First-principles data

P_Bi in BiIn [P4/nmm, No. 129] (6.25% P-doped) was studied in HSE06, where its N(E) within ~0.4 eV of EF equals 0.252 states/eV per atom.

As substituting for Si in Ge3Si [R-3] (1 in 16) was studied in HSE06, where its N(E) within ~0.4 eV of EF equals 0.150 states/eV per atom.

a (0 1 0)-oriented Mo3Nb2Ta surface [Amm2, No. 38] (9.6 Å slab) was studied in WC, where its work function φ equals 3.43 eV.

A vanadium-for-molybdenum substitution in monoclinic HfMo2O8 [C2/c, No. 15] (substitution level 1/8) was studied in HSE06, where its a-axis lattice constant equals 11.27 Å, its unit-cell parameter b equals 8.034 Å, its cell length c equals 7.488 Å, its average nearest-neighbor distance at the 5-coordinate dopant site equals 1.819 Å and its ΔV_atom/V_atom equals 0.177 %.

Within HSE06, neutral v_Ag in Ag2Ga7Sr3 [C2/m, No. 12] (calculated in a cell of 36 atoms) is found to have a N(E) within ~0.4 eV of EF of 0.338 states/eV per atom.

a (11-20)-oriented AlLuMgO4 surface [R3m, No. 160] (5.0 Å slab) was studied in BEEF-vdW (remark: doubtful: it includes the strain energy of another functional's geometry), where its surface formation energy equals 1.27 J/m2.

Within r²SCAN+SOC, a neutral Y vacancy in YPtZnAl2 [I4mm] (25-atom cell, from the pure elements) is found to have a formation energy E_f of 4.16 eV.

Ca substituting for Mg (site 3 of 3) in Mg9In4 [I4/m] (1 in 27) was studied in mBEEF, where its N(E) within ~0.4 eV of EF equals 0.388 states/eV per atom.

Within HSE06, a (10-11)-oriented AlCa4Ga2 surface [R-3m, No. 166] (13.1 Å slab) is found to have a work function φ of 2.95 eV.

Within AM05, Zr2InAl [Pmmm] is found to have a frequency of the lowest Γ-point optical mode (negative values denote imaginary frequencies) of 102.1 cm-1.

Within PET-OMat-S (machine-learned potential), a (1 0 0)-oriented TaZn8 surface [I4/mmm, No. 139] (16.3 Å slab) is found to have a surface formation energy of 0.78 J/m2.

Within r2SCAN, a neutral Ba interstitial in Ba2CdSe2F2 [P-4m2] (28-atom cell, from the pure elements) is found to have a formation energy E_f of 0.13 eV.

Within AM05, neutral v_In in Au2InMg7 [I4/mmm, No. 139] (50-atom simulation cell, with respect to the elemental phases) (remark: doubtful: it includes the strain energy of another functional's geometry) is found to have a formation energy E_f of 1.64 eV.

The (100) surface of Tl3In2I5 [C2/m] (14.0 Å film) was studied in HSE06 (remark: doubtful: the cells may differ in a second way, such as a distortion that only some of them made, so their differences needn't come from the stated change), where its CBM depth below vacuum equals 3.07 eV.

a (1 0 0)-oriented ordered CdS0.5Te0.5 surface [Pmn21, No. 31] (6.5 Å slab) was studied in HSEsol, where its calculated band-gap energy equals 2.40 eV.

Within r²SCAN+D3(BJ), Al_Pt in PtSe4Sn [P-3m1, No. 164] (25% Al-doped) (remark: doubtful) is found to have a cell length c of 22.82 Å.